The (211) surface of Zr4PtGa3 (space group Amm2) was studied in DFT (r2SCAN), where its surface energy γ equals 1.6 J/m^2. Within DFT (r2SCAN), a (001) slab of Na2Li2Mn2P2S (space group I4mm, #107) is found to have a surface energy γ of 0.3 J/m^2. A (101) slab of AlO(NO3) (space group Pnma, #62) was studied in DFT (r2SCAN), where its surface energy γ equals 0.3 J/m^2. Within r2SCAN+U, a (111) slab of diiron trioxide (Fe2O3) (space group Ia-3, #206) is found to have a surface energy γ of 1.0 J/m^2. Measurements on Fe2O3 (haematite, R-3c) find a mean surface energy of 1.357 J/m² (surface free energy in vacuo). Within DFT (r2SCAN), a (010) slab of Cs2Co3FeTe4 (space group P1, #1) (another cut of the same face) (remark: may be polar) is found to have a surface energy γ of 0.3 J/m^2. The (112) surface of Nb2V4InSn (space group P4/mmm) was studied in DFT (r2SCAN), where its surface energy γ equals 1.8 J/m^2. A (100) slab of Li4AlBO2N2 (space group Pmmn, #59) was studied in DFT (r2SCAN), where its surface energy γ equals 1.0 J/m^2. Within DFT (r2SCAN), a (11-20) slab of ScNi3H (space group P63/mmc, #194) (spin polarization neglected) is found to have a surface energy γ of 2.0 J/m^2. A (211) slab of dry ice (carbon dioxide) was studied in r2SCAN+rVV10, where its surface energy γ equals 0.1 J/m^2. A (001) slab of Ni2Pd4Ag (space group I4/mmm, #139) was studied in DFT (r2SCAN), where its surface energy γ equals 1.3 J/m^2. Within DFT (r2SCAN), a (100) slab of LiFe4N4 (space group I4/m, #87) is found to have a surface energy γ of 1.3 J/m^2. The (100) surface of As2Se3 (space group C2/m) was studied in DFT (r2SCAN), where its surface energy γ equals 0.1 J/m^2. A (11-22) slab of Mg3Mn2Ge2Te7 (space group P3m1, #156) was studied in DFT (r2SCAN), where its surface energy γ equals 0.3 J/m^2. A (311) slab of MnFe5 (space group F-43m, #216) was studied in DFT (r2SCAN), where its surface energy γ equals 2.1 J/m^2. Within DFT (r2SCAN), a (11-20) slab of ZrNb3Mn6Si2 (space group P3m1, #156) is found to have a surface energy γ of 2.0 J/m^2. Within DFT (PBEsol), a (20-21) slab of V9InSn2 (space group P-3c1, #165) is found to have a surface energy γ of 2.2 J/m^2.